Computed values

| Formula | Symmetry | Case | Method | Remark | Result |
|---|---|---|---|---|---|
| VPtSe4 | - | sheet | r2SCAN | doubtful | CBM depth below vacuum 4.8 eV |
| orthorhombic Ba3Mg6CuAg2In3 | Fmm2 | - | r2SCAN | - | near-Fermi-level density of states (DOS, window half-width ≈ 0.4 eV) 0.596 states/eV per atom |
| tetragonal Ca2HfPt7P3 | I-4m2 | neutral P-on-Pt antisite defect (site 1 of 4), supercell size: 26 atoms | HSE06 | - | near-Fermi-level density of states (DOS, window half-width ≈ 0.4 eV) 0.337 states/eV per atom |
| tetragonal HfGaAl | P4/nmm | Si on the Ga site, 1 out of 8 | r2SCAN | - | near-Fermi-level density of states (DOS, window half-width ≈ 0.4 eV) 0.380 states/eV per atom |
| tetragonal LuScNb2Si2 | P4mm | - | r2SCAN | - | cell volume per atom 19 A^3/atom |
| LaSn | - | (001) film, about 13 Å thick, with europium in place of the outermost lanthanum | PBEsol | - | magnetic moment per atom 1.2 μB/atom |
| orthorhombic Y3Cu2 | Cmmm | (110)-oriented surface, 4.2 Å thick | mBEEF | - | near-Fermi-level density of states (DOS, window half-width ≈ 0.2 eV) 1.081 states/eV per atom |
| Ga5AlAs5Sb | Cm | Bi substituting for Sb, 1 in 4 | LDA | doubtful: it includes the strain energy of another functional's geometry | substitutional energy 0.6 eV |